First-principles data

At the PBEsol level, a Si dopant on a N site in NNaO3 (C2/c) (1 in every 6 substituted) shows a total magnetization of the cell of 0.996 μB and a largest atomic spin magnetic moment of 0.199 μB.